Task: estimate the HSE06 result for the niobium molybdenum nickel silicide NbMoNi4Si6 (Pm, monoclinic) (remark: doubtful: the cell and its end members may not have kept one structure).
Answer: mixing energy relative to MoNi2Si3 and NbNi2Si3 in the R3m structure -5.748 meV per atom